DFT results

At the RPBE level, AlPtMnTa (space group F-43m) shows a magnetic moment of 0.21 μB/atom. At the DFT-PBEsol level, cubic Na3SbSe4 (+2% biaxial strain in the (001) plane) (remark: without LO-TO splitting) shows a highest zone-center phonon of 245 cm-1. According to r2SCAN+rVV10, Zr2SrBaO6 (space group Imm2) has a calculated band gap of 4.03 eV. At the SevenNet-0 (machine-learned potential) level, Hf8C5 (space group R-3m) (-1% biaxial strain in the (0001) plane) shows an energy relative to the unstrained cell of 2.977 meV/atom and a mean in-plane stress, positive in tension of -3.158 GPa. At the DFT-PBE level, Zn3CdSSe3 (space group R3m) shows a volume of 24.1 Å³/atom. At the GW (G0W0@PBE) level, ordered K0.5Na0.5Cl (space group P-3m1) shows a calculated band gap of 7.81 eV. According to PET-OMAD-S+D3(BJ) (machine-learned potential), Ga2Al3Sb5 (space group Imm2) (-1.5% biaxial strain in the (100) plane) has an energy relative to the unstrained cell of 4.327 meV/atom and a mean in-plane stress, positive in tension of -1.635 GPa. According to PET-MAD-S 1.6 (machine-learned potential), InAgCa2 (space group Amm2) has a formation energy of -0.41 eV/atom.